tetragonal La₄Zn₃Sb₈ (space group I4̄2m, no. 121) by r2SCAN+rVV10 => interband imaginary permittivity ε″ at 0.5 eV 18, interband imaginary permittivity ε″ at 0.75 eV 12, interband imaginary permittivity ε″ at 1 eV 12, interband imaginary permittivity ε″ at 1.25 eV 11, interband imaginary permittivity ε″ at 1.5 eV 11, interband imaginary permittivity ε″ at 2 eV 12